The (10$\bar{1}$0) facet of K$_2$MnGeF$_6$ (space group R$\bar{3}$, rhombohedral) (film 7.0 angstroms in thickness) was studied in PBEsol, where its ionization energy equals 4.20 eV. The (11$\bar{2}$0) facet of Cs$_2$NaFeH$_6$ (space group P$\bar{3}$m1, trigonal) (film 12.3 angstroms in thickness) was studied in optPBE-vdW, where its ionization energy equals 2.51 eV. The (10-10) surface of ZnRhF6 (space group R-3) (4.3 Å film) was studied in HSE06 (remark: doubtful: this k-mesh is coarse for a metal), where its ionization energy equals 9.40 eV. Within PBEsol, the (11-20) surface of In5N3P2 (space group R3m) (7.5 Å film) is found to have an ionization energy of 5.23 eV.